Simulation summary

HZO [Pc], La replacing Zr, polar orthorhombic phase, Hf and Zr in alternate (001) planes, charge +1, spin 1, about C1 symmetry, nucleus: Zr with 7 O at 2.02 to 2.28 Å, 7.23 Å from the atom with the most spin by r2SCAN on HSE06 geometries (remark: a lower, rearranged state exists; the defect's images may have set the spin's place) => ⁹¹Zr quadrupole coupling constant CQ 35.2 MHz, Voronoi atomic spin population ρ -0.012 electrons
the reaction SiI2N(CH3)2* → N(CH3)2* + SiI2* on Si-terminated HfSi(210) (axes b < c < a) by rev-vdW-DF2 (remark: this method missed its lab check; only an estimate, as no saddle converged) => activation energy (Ea) relative to the adsorbed reactant state 0.29 eV
the reaction MoCp2Cl2* → Mo(cyclo[CCHCHCHCH])CpCl2* + H* on Mo(110) precovered with 14.3 Al per nm², 1.75 nm² cell by rev-vdW-DF2 (remark: this method missed its lab check on clean surfaces' barriers) => activation energy (Ea) relative to the adsorbed reactant state 0.53 eV, apparent activation barrier, referenced to the gas-phase reactant -1.02 eV
p(2×2)-O on Pt(111), fcc-hollow O at 0.25 ML coverage, reaction Pt(MeCp)Me3 → C9H15Pt* + H* (dissociative adsorption), 1.07 nm² cell by rev-vdW-DF2//r2SCAN+rVV10 (remark: not checked against measurements; its electronic state is in doubt) => precursor-state adsorption energy before reaction (negative = bound) -1.06 eV, E(product) − E(separated reactants) -0.48 eV, E(product, best site found) − E(separated reactants) -1.52 eV
(0001) surface of AlN with three fluorine atoms for every four outermost aluminum atoms, surface Al atom (bonded to 3 N and F; 1.8 Å below the adsorbate-free surface's top heavy atom) beside intact adsorbed H2O, coverage 1.00 per nm² by r2SCAN ΔSCF on r2SCAN+rVV10 geometries (remark: its lab check passed, but had no case like this; the slab has an unscreened polarization field; a bond of the surface opens) => core-hole screening contribution to the Al 2p3/2 BE shift relative to the substrate signal 0.28 eV
amorphous ZrO2 on amorphous Al2O3, O atom (bonded to 3 Zr at 2.02 to 2.15 Å; 2.8 Å from the defect's centre; 4.3 Å into the amorphous ZrO2 from the interface) at an O vacancy (charge +2; 5.6 Å into the amorphous ZrO2 from the interface) in a stack by r2SCAN ΔSCF on HSE06 geometries (remark: atoms' shifts narrowly missed their lab check; one small model of the interface; includes a wider rearrangement of the stack) => O 1s XPS peak shift toward higher binding energy from the average position inside the amorphous ZrO₂ before the defect is introduced 0.13 eV
amorphous indium gallium zinc oxide with an atomic ratio of In:Ga:Zn = 2:3:1, O atom (neighbours Zn at 1.97 Å (which has 5 O), Ga at 1.98 Å (5 O), In at 2.24 Å (5 O), In at 2.41 Å (5 O)), defect-free, quenched sample 4, 1 eV broadening, energy scale calibrated to ZnO's measured peak by r2SCAN with half a core hole (remark: such values missed their lab check; a learned potential made the glass) => oxygen K-edge XAS onset (0.25 Mb cross-section threshold) 531.59 eV, centroid energy of the O K-edge absorption spectrum between 528 and 548 eV 538.75 eV, O K-edge XANES peak energy (peak 1 of 4) 533.4 eV, O K-edge XAS peak position (peak 2 of 4) 536.8 eV, position of the 3rd of 4 oxygen K-edge X-ray absorption peaks 539.5 eV, O K-edge XAS peak position (4th of 4 peaks) 544.3 eV
hexagonal vanadium nitride [P6̄m2], Mo solute, rich limits set by the pure elements or spontaneous vacancies, ignoring other compounds by r2SCAN (remark: this method missed its lab check) => equilibrium activation energy for diffusion by the V vacancy mechanism, relative to its most stable site (V-rich limit) 7.43 eV, activation energy for V-vacancy-mediated diffusion at equilibrium under N-rich conditions, referenced to the most stable site 4.72 eV